Computed values

Calculations on ScZrW2MoC5 [Pm] with r²SCAN yield a minimum directional plasma frequency of 1.32 eV, a largest plasma energy ħω_p along any direction of 3.59 eV, an a-axis plasma frequency of 3.54 eV, an ωp,b of 3.59 eV, an ωp (E ∥ c) of 1.32 eV and a root-mean-square band velocity at EF of 3.20 10⁵ m/s. With r²SCAN, we obtain for TaW4 [I4/m] a minimum directional plasma frequency of 6.55 eV, a largest plasma energy ħω_p along any direction of 6.66 eV, an a-axis plasma frequency of 6.55 eV, an ωp,b of 6.55 eV, an ωp (E ∥ c) of 6.66 eV and a root-mean-square band velocity at EF of 8.71 10⁵ m/s. Calculations on Hf4Zr8C8S5 [R3m] with r²SCAN yield a minimum directional plasma frequency of 0.39 eV, a largest plasma energy ħω_p along any direction of 2.53 eV, an a-axis plasma frequency of 2.53 eV, an ωp,b of 2.53 eV, an ωp (E ∥ c) of 0.39 eV and a root-mean-square band velocity at EF of 2.73 10⁵ m/s. With r²SCAN, we obtain for U4Zr5C9 [C2/m] a minimum directional plasma frequency of 1.98 eV, a largest plasma energy ħω_p along any direction of 2.32 eV, an a-axis plasma frequency of 2.07 eV, an ωp,b of 2.32 eV, an ωp (E ∥ c) of 2.02 eV and a root-mean-square band velocity at EF of 2.50 10⁵ m/s. With r²SCAN, we obtain for VRu3Ir2 [Cmcm] a minimum directional plasma frequency of 3.79 eV, a largest plasma energy ħω_p along any direction of 4.81 eV, a ρ0λ of 11.3 10⁻¹⁶ Ω m², a resistivity–mean free path product along the most favorable axis of 9.8 10⁻¹⁶ Ω m², a resistivity times electron mean free path along the axis where the product is largest of 15.4 10⁻¹⁶ Ω m² and a root-mean-square band velocity at EF of 3.93 10⁵ m/s. With r²SCAN, we obtain for ThRu3 [Cmcm] a minimum directional plasma frequency of 1.62 eV, a largest plasma energy ħω_p along any direction of 4.49 eV, an a-axis plasma frequency of 4.49 eV, an ωp,b of 1.62 eV, an ωp (E ∥ c) of 4.39 eV and a root-mean-square band velocity at EF of 3.66 10⁵ m/s.